First-principles data

r²SCAN+rVV10 run on C₆H₁₆I₂N₂Pd (space group C2/c) finished: min. Pd–1NN distance = 2.136 Å, maximum first-shell bond length around palladium = 2.136 Å
r2SCAN run on Sc₂PdSi₂ (space group C2/m) finished: min. Pd–1NN distance = 2.416 Å, maximum first-shell bond length around palladium = 2.541 Å
PBEsol run on Fe₂Pt₂PdNi₂ (space group C2/m) finished: min. Pd–1NN distance = 2.603 Å, maximum first-shell bond length around palladium = 2.674 Å
r2SCAN run on Y₃Cu₂Pd₂Ga₄ (space group Cm) finished: min. Pd–1NN distance = 2.557 Å, maximum first-shell bond length around palladium = 3.098 Å
r2SCAN run on Pd3Se4 (space group C2/m) finished: min. Pd–1NN distance = 2.530 Å, maximum first-shell bond length around palladium = 2.943 Å
r2SCAN run on Nb4Pd4Si3Ge (space group Pm) finished: min. Pd–1NN distance = 2.382 Å, maximum first-shell bond length around palladium = 3.107 Å
r2SCAN run on Pd5NiGe4 (space group Pm) finished: min. Pd–1NN distance = 2.454 Å, maximum first-shell bond length around palladium = 3.237 Å
r2SCAN run on Pd₂NiSn₄ (space group R-3m), under uniaxial strain of +4.5% in the [1-100] direction, other dimensions fixed (remark: doubtful: the k-mesh, or the interpolation on it, may be too coarse) finished: min. Pd–1NN distance = 2.610 Å, maximum first-shell bond length around palladium = 2.928 Å